Computed values

When SmAgO3 [Pm-3m] is calculated with PET-OMat-S (machine-learned potential), the shear modulus (Hill average) is 40.81 GPa, the Young's modulus (Hill average) is 112.4 GPa, the elastic constant C11 is 290.4 GPa, the elastic constant C12 is 82.74 GPa, the elastic constant C44 is 19.24 GPa and the Poisson's ratio (Hill average) is 0.377.

We ran r²SCAN+rVV10 on Sc4RuPd2Zn [R-3m, rhombohedral] and found that its volume is 17.4 Å³ per atom.

We ran DFT-HSE06 on Magnéli phase V8O15 (remark: doubtful) and found that its calculated band gap is 0.70 eV.

When SnGe3Se3Te [Amm2, orthorhombic] (biaxial ε∥ = +2%, (100) plane) is calculated with mBJ, the calculated smallest direct gap is 0.694 eV.

When Hf4NbN4 [I4/m, tetragonal] (under an applied pressure of 20 GPa) is calculated with PBEsol+DMFT, the largest lasting moment of a d shell in the paramagnet is 0.100 μB, the largest instantaneous moment of a d shell is 1.652 μB and the mass enhancement of the quasiparticles is 1.042.

We ran DFT (LDA) on Li2ZnGeS2Se2 [Fmm2] (remark: doubtful) and found that its electron effective mass is 0.20 electron masses.

We ran DFT-PBEsol on MgPtF6 [P-31c, trigonal] (remark: doubtful) and found that its hole mass (harmonic mean over directions) is 4.607 m_e.

When Pd3Co2AgIn2 [R3m, rhombohedral] is calculated with DFT-r2SCAN, the largest spin moment on one atom is 2.155 μB.

We ran rev-vdW-DF2 on Ga2AlAsN2 [C2221, orthorhombic] and found that its volume is 14.8 Å³ per atom.

When SeO2 [P212121, orthorhombic] is calculated with HSE06+D3, the calculated band gap is 4.79 eV.

In experiments on unstrained CdTe (zincblende, F-43m), the band gap is 1.4 eV. We ran HSE12s on cinnabar CdTe [P3121, trigonal] (sheared by +2.4% between the [11-20] and [0001] axes) and found that its calculated smallest direct gap is 1.134 eV and its median energy of the optical transitions is 4.319 eV.

When SrCuMn2F8 [Cmmm, orthorhombic] (lattice parameters set to SrCuFe2F8 values) is calculated with DFT-r2SCAN (remark: doubtful), the mean distance to the nearest neighbour is 2.071 Å and the mean distance from the Mn site to its 6 nearest neighbours is 2.083 Å.

When C11H7N [P21, monoclinic] is calculated with r²SCAN+D3(BJ), the lattice constant a is 3.855 Å, the lattice constant b is 13.48 Å, the lattice constant c is 7.296 Å, the density is 1.363 g/cm³, the mean distance to the nearest neighbour is 1.141 Å and the β of the conventional cell is 100.2 °.

When Sr3AsClBr2 [P4/mmm, tetragonal] is calculated with DFT (LDA), the volume is 31.7 Å³ per atom.

When Be2Zn2STe3 [Pmm2] (at 0.5 GPa) is calculated with DFT-r2SCAN, the hole mass (harmonic mean over directions) is 0.317 m_e and the median energy of the optical transitions is 5.544 eV.

When Hf3Mo2C2N3 [R3m, rhombohedral] (under an applied pressure of 7.5 GPa) is calculated with DFT-PBEsol, the volume is 10.8 Å³ per atom.